formula	symmetry	theory	remark	theoretical E_g [eV]
orthorhombic Sr7Cu24CdO32	Cmmm, No. 65	r²SCAN+U	-	1.30
monoclinic PbZn16Sn7O32	C2/m, No. 12	r²SCANh	-	2.33
BiBTeO5	P-1	HSE06	-	3.72
WAl6	Cmcm	PBEsol	-	0.00
rhombohedral SmMoN3	R3c, No. 161	HSE06	4f levels left out	2.10
monoclinic ordered Na0.25Li0.75VO3	C2, No. 5	HSE06	-	4.66
triclinic Ca13Pb2Ti15Tc2O48	P1, No. 1	HSE06	-	1.44
monoclinic Cu3MgGaGeO6	C2, No. 5	HSE06	-	2.56
GeIrO4	Cmmm	r2SCAN	-	0.00
Ag2Nb3O7F3	Cc	r²SCAN+rVV10	-	2.18
monoclinic Ba2TiO4	-	DD-RSH-CAM with spin-orbit coupling	-	7.24
monoclinic AuP5O13	Cc, No. 9	r²SCAN+rVV10	-	2.01